Calculated properties

formula, space group, functional, result
trigonal Gd3N2S, P-3m1, DFT (r2SCAN), R at λ = 450 nm 22 %; R at λ = 550 nm 14 %; R at λ = 633 nm 12 %; R at λ = 650 nm 13 %
Fe5Co3, Cmmm, DFT (r2SCAN), n(Fe 3d) per atom summed over filled states 6.7; occupied Fe 3d band center relative to the Fermi level -2.84 eV; n(Co 3d) per atom summed over filled states 7.8; occupied Co 3d band center relative to the Fermi level -2.65 eV
tetragonal La2Pt4AuAl3, P-4m2, DFT (r2SCAN), λ_dip (reflectance) 460 nm; reflectance at the local minimum of the reflection spectrum 39 %
CaIrZnGa, C2/m, DFT (r2SCAN), λ_dip (reflectance) 510 nm; reflectance at the local minimum of the reflection spectrum 45 %
monoclinic Ca3Pd4Si2, C2/m, DFT (r2SCAN), elastic modulus c44 39.7 GPa; elastic modulus c55 18.2 GPa; elastic modulus c66 24.9 GPa; elastic modulus c15 -3.2 GPa; elastic modulus c25 8.2 GPa; elastic modulus c35 4.0 GPa
hexagonal Nb4AlC2S, P-6m2, DFT (r2SCAN), ρλ product along the least favorable axis 87.6 ×10⁻¹⁶ Ω m²
LaMg2As2, P-3m1, DFT (r2SCAN), elastic modulus c11 116 GPa; elastic modulus c12 39.9 GPa; elastic modulus c13 42.8 GPa; elastic modulus c33 110 GPa; elastic modulus c44 52.1 GPa; elastic modulus c14 9.1 GPa
triclinic C8H12ClN3O, P-1, r2SCAN+rVV10, CBM effective mass 6.50 m_0